Calculated properties

bare Ru(0001) surface, tetrakis(dimethylamido)hafnium adsorbed on a full inhibitor layer of 1-hexyne (bound by BuCCH → C6H9* + ½ H2; 6.3 per nm²), in-plane cell area 1.57 nm² / optB88-vdW//r2SCAN+rVV10 (remark: not checked against measurements) / molecular adsorption energy (negative if bound): -0.81 eV
non-crystalline SiO2 with 4.1 surface OH groups per square nanometer, dicarbonyl(cyclopentadienyl)(ethyl)ruthenium adsorbed, in-plane cell area 1.45 nm² / HSE06-D3(BJ)//r2SCAN+rVV10 (remark: not checked against measurements; one patch of a glass that a learned potential made; the slab has a lower form) / molecular adsorption energy (negative if bound): -1.16 eV
bare W(110) surface, HfI4 adsorbed on a full inhibitor layer of butanethiol (bound by BuSH → C4H9* + S* + ½ H2; 2.7 per nm²), less one molecule per cell,, in-plane cell area 1.48 nm² / optB88-vdW//r2SCAN+rVV10 (remark: not checked against measurements) / molecular adsorption energy (negative if bound): -3.25 eV
β-Si3N4(0001) with mixed OH/NH termination (6.0 and 6.0 groups per nm², respectively), trimethoxy(propyl)silane adsorbed, in-plane cell area 1.50 nm² / ωB97M-V//r2SCAN+rVV10 (remark: not checked against measurements; the slab has a lower form) / molecular adsorption energy (negative if bound): -1.13 eV
non-crystalline Al2O3 with 7.2 surface OH groups per square nanometer, (diethylamino)trimethylsilane adsorbed, in-plane cell area 1.11 nm² / ωB97M-V//r2SCAN+rVV10 (remark: not checked against measurements; one patch of a glass that a learned potential made; the slab has a lower form) / molecular adsorption energy (negative if bound): -1.11 eV